| crystal | space group | method | result |
|---|---|---|---|
| KAlS4 | #2 | r²SCAN+rVV10 | d_NN(S–S) 2.06 Å; shortest Al–S bond length 2.24 Å; shortest K–S bond length 3.18 Å |
| Sc2Ag4Zn5 | #69 | r2SCAN meta-GGA | d_NN(Zn–Zn) 2.53 Å; shortest Ag–Zn bond length 2.59 Å; shortest Sc–Ag bond length 2.97 Å |
| Ca4Bi2Te | #122 | r²SCAN+rVV10 | shortest Ca–Bi bond length 3.17 Å; shortest Ca–Te bond length 3.22 Å |
| BaAu2Ge | #119 | r2SCAN meta-GGA | shortest Au–Ge bond length 2.55 Å; shortest Ba–Ge bond length 3.38 Å |
| Gd3Si2S8Cl | #15 | r2SCAN meta-GGA | shortest Si–S bond length 2.11 Å; shortest Gd–Cl bond length 2.63 Å; shortest Gd–S bond length 2.84 Å |
| RbKCdBr4 | #11 | r²SCAN+rVV10 | shortest Cd–Br bond length 2.58 Å; shortest K–Br bond length 3.29 Å; shortest Rb–Br bond length 3.36 Å |
| AuIn8Sn2 | #12 | r2SCAN meta-GGA | shortest Au–In bond length 2.82 Å; shortest In–Sn bond length 3.02 Å; d_NN(In–In) 3.10 Å |
| RbCuHfTeS2 | #63 | r²SCAN+rVV10 | shortest Cu–S bond length 2.27 Å; shortest Cu–Te bond length 2.58 Å; shortest Hf–S bond length 2.58 Å; shortest Rb–S bond length 3.31 Å |
| Ca3Zn8In | R3m | r2SCAN meta-GGA | d_NN(Zn–Zn) 2.68 Å; shortest Zn–In bond length 3.12 Å; shortest Ca–Zn bond length 3.14 Å |
| Cs3NdAc2Se6 | C2/m | r²SCAN+rVV10 | shortest Nd–Se bond length 3.00 Å; shortest Ac–Se bond length 3.12 Å; shortest Cs–Se bond length 3.61 Å |
| CeIrIn | #189 | r2SCAN meta-GGA | shortest Ir–In bond length 2.75 Å; shortest Ce–Ir bond length 3.03 Å |
| Sr4GaGe3 | #25 | r2SCAN meta-GGA | shortest Ga–Ge bond length 2.63 Å; d_NN(Ge–Ge) 2.64 Å; shortest Sr–Ge bond length 3.29 Å; shortest Sr–Ga bond length 3.31 Å |
| K2WO3S | #12 | r2SCAN meta-GGA | shortest W–O bond length 1.76 Å; shortest W–S bond length 2.24 Å; shortest K–O bond length 2.72 Å |
| Fr4KLiGa2F12 | #166 | r2SCAN meta-GGA | shortest Ga–F bond length 1.88 Å; shortest Li–F bond length 2.03 Å; shortest K–F bond length 2.60 Å; shortest Fr–F bond length 3.19 Å |
| PdCr2Ta4Se12 | #12 | r²SCAN+rVV10 | shortest Cr–Se bond length 2.42 Å; shortest Pd–Se bond length 2.44 Å; shortest Ta–Se bond length 2.57 Å |
| Y2NiIrAl4 | Amm2 | r2SCAN meta-GGA | shortest Ni–Al bond length 2.45 Å; shortest Ir–Al bond length 2.54 Å; shortest Y–Ni bond length 2.84 Å; shortest Y–Ir bond length 2.87 Å |
| Ca(O2)2 | P2/m | r²SCAN+rVV10 | d_NN(O–O) 1.21 Å; shortest Ca–O bond length 2.39 Å |
| AuSnTe4 | #10 | r²SCAN+rVV10 | shortest Au–Te bond length 2.69 Å; d_NN(Te–Te) 2.77 Å; shortest Sn–Te bond length 2.99 Å |
| NaTmGe2O6 | C2/c | r2SCAN meta-GGA | shortest Ge–O bond length 1.71 Å; shortest Tm–O bond length 2.12 Å; shortest Na–O bond length 2.45 Å |
| La4SnGeTe2 | #10 | r²SCAN+rVV10 | shortest La–Ge bond length 3.11 Å; shortest La–Sn bond length 3.19 Å; shortest La–Te bond length 3.28 Å |
| Rb2PdI3F | #38 | r²SCAN+rVV10 | shortest Pd–F bond length 2.10 Å; shortest Pd–I bond length 2.55 Å; shortest Rb–F bond length 2.91 Å |
| LaTa2Fe9 | #166 | r2SCAN meta-GGA | d_NN(Fe–Fe) 2.39 Å; shortest Ta–Fe bond length 2.80 Å; shortest La–Fe bond length 2.87 Å |
| C10H10BaO8S2 | #15 | r²SCAN+rVV10 | shortest H–O bond length 0.97 Å; shortest H–C bond length 1.08 Å; d_NN(C–C) 1.37 Å; shortest O–S bond length 1.45 Å; shortest Ba–O bond length 2.74 Å |
| SrBi2ScO6 | #146 | r2SCAN meta-GGA | shortest Sc–O bond length 2.10 Å; shortest Bi–O bond length 2.24 Å; shortest Sr–O bond length 2.44 Å |